First-principles data

Q: What does GGA-PBEsol give for randomly placed W atoms on Al sites in Al in Fm-3m (5.8 per 100 lattice sites)?
A: The r.m.s. atomic displacement √⟨u²⟩ relative to the lattice sites is 0.08 Å and the largest principal strain against the equal-volume perfect lattice in any cell, good to 2 points is 0.7 %.

Task: estimate the GGA-PBEsol result for Ti randomly substituted for Ta in Ta in Im-3m (6.0 defects per 100 lattice sites).
Answer: r.m.s. atomic displacement √⟨u²⟩ relative to the lattice sites 0.01 Å and largest principal strain against the equal-volume perfect lattice in any cell, good to 2 points 0.4 %